Computed values

When Ga2AlN3 [Cmc21] is calculated with PET-OMat-S (machine-learned potential), the formation enthalpy is -0.83 eV atom⁻¹. We ran hybrid DFT (HSE06) on MgCuZn2 [I4/mmm, no. 139] and found that its formation enthalpy is -0.06 eV atom⁻¹. We ran hybrid DFT (HSE06) on LiScTe2 [P-3m1] (remark: doubtful: it includes the strain energy of another functional's geometry) and found that its formation enthalpy is -1.40 eV atom⁻¹. When CaZnSn [C2/m, no. 12] is calculated with PET-MAD-S 1.6 (machine-learned potential), the formation enthalpy is -0.54 eV atom⁻¹. When In2Ga3Sb5 [I-4m2, no. 119] is calculated with DFT (PBEsol), the formation enthalpy is -0.09 eV atom⁻¹. We ran SCAN on HfZrZnIn [P4mm, no. 99] (remark: doubtful: it includes the strain energy of another functional's geometry) and found that its formation enthalpy is -0.33 eV atom⁻¹. When Sr4Br3ClI4 [P1, no. 1] is calculated with PET-OMat-S (machine-learned potential) (remark: doubtful: it includes the strain energy of another functional's geometry), the formation enthalpy is -2.09 eV atom⁻¹. We ran DFT (r2SCAN) on CaRh3GaGe [P-6m2, no. 187] and found that its formation enthalpy is -0.73 eV atom⁻¹. We ran TM on PtNi3O6 [R3] and found that its formation enthalpy is -0.82 eV atom⁻¹. When Ge2BiGaTe5 [Cm, no. 8] is calculated with DFT (PBEsol), the formation enthalpy is -0.09 eV atom⁻¹. When Hf2TiNbN [P4/mmm, no. 123] is calculated with MS-PBEl, the formation enthalpy is -0.70 eV atom⁻¹. We ran PET-OMat-S (machine-learned potential) on Ta3W5 [Im-3m] and found that its formation enthalpy is -0.09 eV atom⁻¹. When Al2In3Ga3N8 [P3m1, no. 156] is calculated with DFT (PBEsol), the formation enthalpy is -0.50 eV atom⁻¹. We ran DFT (PBEsol) on MgZnGaAl2 [I4mm, no. 107] and found that its formation enthalpy is -0.05 eV atom⁻¹. Measurements on Mo2N (phase not stated) find a formation enthalpy of -19.5 kcal/mol (298.15 K, combustion calorimetry). When dimolybdenum nitride [Pmmn, no. 59] is calculated with SevenNet-0 (machine-learned potential), the formation enthalpy is -0.36 eV atom⁻¹. When Ag4Br2I5Cl [Cm, no. 8] is calculated with r2SCAN+D3(BJ), the formation enthalpy is -0.44 eV atom⁻¹. When SrMn2Cl6 [P-31m] is calculated with DFT (r2SCAN), the formation enthalpy is -2.03 eV atom⁻¹. When Ba3BeN2O [P4/mmm, no. 123] is calculated with DFT (PBEsol), the formation enthalpy is -1.27 eV atom⁻¹. When Mo2SeTe3 [Pm] is calculated with HSE06+D3(BJ), the formation enthalpy is -0.40 eV atom⁻¹. When BaRhSiO6 [P312, no. 149] is calculated with DFT (LDA) (remark: doubtful), the formation enthalpy is -2.20 eV atom⁻¹. We ran DFT (PBEsol) on SrTiPt2Ga [I-4m2, no. 119] and found that its formation enthalpy is -0.79 eV atom⁻¹. When WSiO4 [I41md, no. 109] is calculated with vdW-DF-C09 (remark: doubtful: it includes the strain energy of another functional's geometry), the formation enthalpy is -2.40 eV atom⁻¹. We ran DFT (r2SCAN) on RbCs2TeH [P4/mmm, no. 123] and found that its formation enthalpy is -0.84 eV atom⁻¹. When MgLuCu3Ag [R3m] is calculated with WC (remark: doubtful: it includes the strain energy of another functional's geometry), the formation enthalpy is -0.21 eV atom⁻¹.